r2SCAN meta-GGA predicts that Ti3Nb2C4 (C2/m) has a bulk modulus B_0 of 223 GPa.
r2SCAN meta-GGA gives a V3C(10-10) slab (P6322) a surface formation energy of 3.0 J/m2.
r2SCAN meta-GGA gives SrRhCd (Pnma) a modulus of rigidity (G) of 25.2 GPa and a Young's modulus (Y) of 67 GPa.
r2SCAN meta-GGA predicts that HfZrSb (Pnma) has a ΔE_f of -0.6 eV/atom.
HSE06 hybrid DFT predicts that GaAl(PO4)2 (C2) has a computed minimum direct energy gap of 6.98 eV.
r²SCAN+U gives LiNi2H3P4O14 (Cc) (remark: the magnetic order is undecided) a net spin moment of 0.2 μ_B/atom.
the RPA on a reaction (on r²SCAN's orbitals) gives defect chalcopyrite CdGa2Se4 a ΔE (RPA) for Se(s) loss of 1.08 eV per Se atom.
PBEsol+DMFT at 600 K with a fixed double counting, paramagnetic gives NiPdGe2 (P21/m) a charge gap of the paramagnetic DMFT solution of 0.0 eV, an effective mass enhancement from dynamical mean-field theory of 1.12, a DMFT-calculated electronic heat capacity coefficient per f.u. of 3.6 mJ/(mol K²), a maximum root-mean-square z component of the instantaneous local moment in DMFT of 0.99 μB and a largest persistent on-site moment along one axis in the paramagnetic DMFT solution of 0.05 μB.
r2SCAN meta-GGA predicts that tetragonal antiperovskite Cr3AsN (remark: the magnetic order is undecided) has a net spin moment of 0.2 μ_B/atom.
r²SCAN+rVV10 predicts that LiClO4·3H2O (P63mc) has a ΔE_f of -0.9 eV/atom. As measured, it has a formation enthalpy of -0.89683 eV/atom (298 K).
r²SCAN+rVV10 predicts that CaPtSb (Pnma) has a net spin moment of 0.0 μ_B/atom.
r2SCAN meta-GGA gives YTaN2 (Pnma) a density of 9.86 g cm⁻³, a formation energy ΔE_cp relative to the most competing phases of 26 meV/atom, a cohesive energy of 7.05 eV/atom and a DOS(E_F) of 0.10 per eV per atom.
r2SCAN meta-GGA predicts that the (010) surface of ZrGe2 (Cmcm) has a workfunction of 4.2 eV.
r2SCAN meta-GGA gives HfZrMn4 (P63mc) a ΔE_f of -0.2 eV/atom.
r2SCAN meta-GGA gives Sc2TiO5 (Cmcm) an ε_elec from r2SCAN of 4.44.
r2SCAN meta-GGA predicts that Li2B2Se5 (C2/c) has a density of 4.27 g cm⁻³, a formation energy ΔE_cp relative to the most competing phases of -8 meV/atom and a cohesive energy of 3.74 eV/atom.